DFT results

TM predicts that a neutral N vacancy (site 5 of 5) in Hf3Zr3CN5 in Pmm2 (24 atoms per supercell) has a D(E) averaged from about 0.4 eV below to about 0.4 eV above EF of 0.289 states/eV per atom.
PBEsol gives a (10-10) slab of RhCu5 in R32 (d_slab = 3.8 Å) a surface energy γ of 2.08 J/m^2.
r²SCAN gives MgHfFe4 in F-43m a D(E) averaged from about 0.4 eV below to about 0.4 eV above EF of 0.786 states/eV per atom, a DOS spin polarization near EF of -48.53 % and a maximum spin magnetic moment on a single atom of 2.450 μ_B.
r²SCAN predicts that Ti2MoC2Si in P3m1 has a lattice constant a of 3.058 angstrom and a unit-cell edge length c of 17.69 angstrom.
r²SCAN predicts that Zn-site Al in ZnTiSiO5 in Cc (substitution level 1/4) has a ΔE_sub of -2.28 eV.
r²SCAN gives La4Zn4Si3Ge in C2 an E_f of -0.71 eV per atom.
HSE06 predicts that a neutral In vacancy (next to 3 Ca, 6 In and 3 Pd) in CaPdIn4 in P21/m (24-atom cell, from the pure elements) (remark: doubtful: it includes the strain energy of another functional's geometry) has a formation energy E_f of 1.62 eV.
MACE-MPA-0 (machine-learned potential) predicts that Pt-site Li in K3PtH5 in P4/mbm (substitution level 1/4) has a ΔE_sub of 2.41 eV.
HSEsol gives a (11-20) slab of ScRu2CoGa4 in R-3m (d_slab = 10.6 Å) a theoretical band gap Eg of 0.00 eV.
HSE06 gives Si-site As (5-fold site) in Y2NbIr4Si3 in P-4m2 (substitution level 1/12) a ΔE_sub of 0.76 eV.
PBEsol predicts that a (11-20) slab of SrMgAgZn in R3m (d_slab = 7.0 Å) has a D(E) averaged from about 0.2 eV below to about 0.2 eV above EF of 0.531 states/eV per atom.
PBEsol predicts that RbZnI3 in C2/m has an incompressibility of 9 GPa.
HSE06 predicts that As substituting for P in BSi2P in I-42d (1 in 16) has a theoretical width of the largest electronic gap close to EF of 0.914 eV and a theoretical energy separation between the highest filled and lowest empty states of 0.914 eV.
optB88-vdW gives the (10-10) surface of ScPd2Ga in P63/mmc (7.4 Å film) a workfunction of 4.04 eV.
HSE06 gives Zn-site Co in zinc-blende ZnS in F-43m (25% Co substitution) (remark: doubtful) a theoretical width of the largest electronic gap close to EF of 2.923 eV and a theoretical energy separation between the highest filled and lowest empty states of 2.923 eV. Measurements on undoped ZnS (β, F-43m) find a band gap of 3.6 eV (0 K).
PBEsol+DMFT predicts that Pt5Ni7 in C2/m has a largest long-lived d-shell local moment in the paramagnetic state of 0.403 μ_B, a largest equal-time local magnetic moment of any d shell of 1.060 μ_B and a quasiparticle mass enhancement factor m*/mb of 1.895.
HISS predicts that HgZn2S3 in P3m1 has a theoretical lowest direct bandgap of 2.161 eV.
AM05 predicts that a neutral Cu vacancy in CaAuCuGe2 in I-4m2 (25-atom cell) has a D(E) averaged from about 0.4 eV below to about 0.4 eV above EF of 0.353 states/eV per atom.
LDA predicts that Mo3VSe4Te4 in P3m1 (remark: doubtful: the moment doesn't fit the electron count, so bands are partly filled on this k-mesh) has a maximum spin magnetic moment on a single atom of 0.739 μ_B.
WC predicts that P substituting for S (next to 2 Co, 1 Cr and 1 Mg) in MgCoCrS4 in Imma (1 in 16) (remark: doubtful: it includes the strain energy of another functional's geometry) has a ΔE_sub of 1.69 eV.
PBEsol predicts that Al3BAsP3 in Cm has an incompressibility of 94 GPa.
HSE06 predicts that a (110) slab of Al2SbBi in I-42d (d_slab = 8.8 Å) has an IP of 4.96 eV.
LDA gives Ti-site Al in CaTi2O4 in Cmcm (substitution level 1/12) a D(E) averaged from about 0.4 eV below to about 0.4 eV above EF of 0.406 states/eV per atom.
HISS predicts that a (10-11) slab of Y4Pd2Ag in R-3m (d_slab = 4.2 Å) has a workfunction of 2.54 eV.
PBEsol predicts that a film, in (11-20) orientation, of BaYZn2Ge2 (thickness: approx. 8 Å, indexing: ordered cell) has a D(E) averaged from about 0.2 eV below to about 0.2 eV above EF of 0.693 states/eV per atom.
r²SCAN gives a (001) slab of Cr2Fe in Fmmm (d_slab = 11.9 Å) (remark: doubtful: the cells may be in different spin or electronic states, so their differences needn't come from the stated change) a D(E) averaged from about 0.2 eV below to about 0.2 eV above EF of 0.890 states/eV per atom, a DOS spin polarization near EF of 18.45 % and a maximum spin magnetic moment on a single atom of 2.554 μ_B.
HISS predicts that Ba2SrGaO in P4/mmm has an incompressibility of 37 GPa.
SCAN+rVV10 gives N-site Si in NaTaN2 in I-42d (substitution level 1/16) (remark: doubtful: it includes the strain energy of another functional's geometry) a ΔE_sub of 5.12 eV.
optB88-vdW gives a (10-10) slab of Ba2MgF6 in P-3m1 (d_slab = 19.9 Å) (remark: doubtful: it includes the strain energy of another functional's geometry) a surface energy γ of 0.89 J/m^2.
PBEsol predicts that a (100) slab of BaLaFeO4 in I4mm (d_slab = 7.5 Å) has a total magnetic moment per atom of 0.60 Bohr magnetons per atom.
HLE17 gives Ag2HgSiS4 in I-42m a hole eff. mass (directional harmonic avg.) of 1.146 m_e.
r²SCAN gives Ca3N2 in R-3c an E_f of -0.94 eV per atom. As measured, Ca3N2 (Ia-3) has a formation enthalpy of -455.6 kJ/mol.